Calculated properties

With GGA-PBEsol, we obtain for a v_Se^{×} center (next to 3 Ge and 3 Sn) in Sn3Ge5Se2Te6 in No. 8 (48-atom host supercell, chemical potentials taken from the elemental phases) an E_form of 2.13 eV.
With GGA-PBEsol, we obtain for a Cu_Pd^{×} center (site 5 of 5) in TaPd14Cu in No. 123 (32-atom host supercell, chemical potentials taken from the elemental phases) an E_form of 0.04 eV.
Calculations on a Ru_In^{×} center in RuIn2 in No. 123 (24-atom simulation cell, In-rich chemical potentials) with HSE (remark: doubtful: it includes the strain energy of another functional's geometry) yield an E_form of 2.88 eV.
Calculations on a neutral Au-on-La antisite in La2Rh3AuGa4 in P-4m2 (30-atom cell, from the pure elements) with GGA-PBEsol yield an E_form of 2.88 eV.
With PET-MAD-S 1.6 (machine-learned potential), we obtain for a v_Ba^{×} center (next to 8 Ba, 3 Ge and 4 Sn) in Ba2SnGe in No. 11 (32-atom host supercell, chemical potentials taken from the elemental phases) an E_form of 2.44 eV.
With vdW-DF2, we obtain for a v_Ga^{×} center (site 5 of 6) in InGa6P2As5 in No. 44 (28-atom host supercell, chemical potentials taken from the elemental phases) (remark: doubtful: it includes the strain energy of another functional's geometry) an E_form of 2.65 eV.
Calculations on an Al_In^{×} center (site 2 of 6) in In3AlNP3 in No. 8 (48-atom host supercell, chemical potentials taken from the elemental phases) with r²SCAN+rVV10 (remark: doubtful: it includes the strain energy of another functional's geometry) yield an E_form of -0.98 eV.
With SevenNet-0 (machine-learned potential), we obtain for an Ag_Ca^{×} center in Ca2AgGa3Al4 in No. 115 (30-atom host supercell, chemical potentials taken from the elemental phases) an E_form of 2.14 eV.
With optB86b-vdW, we obtain for a neutral Sn-on-Ag antisite (site 1 of 2) in Ag6InSn in P-6m2 (24-atom cell, from the pure elements) (remark: doubtful: it includes the strain energy of another functional's geometry) an E_form of 0.52 eV.
Calculations on a Pt_Al^{×} center in PtAlO4 in No. 109 (24-atom host supercell, chemical potentials taken from the elemental phases) with HSE (remark: doubtful: it includes the strain energy of another functional's geometry) yield an E_form of 5.36 eV.
With r²SCAN, we obtain for a v_Mn^{×} center (8-fold site) in Ti2WMn3 in No. 123 (24-atom host supercell, chemical potentials taken from the elemental phases) an E_form of 2.06 eV.
With DFT-LDA, we obtain for a neutral B vacancy in NpB2 in P6/mmm (24-atom cell, B-rich) an E_form of 3.31 eV.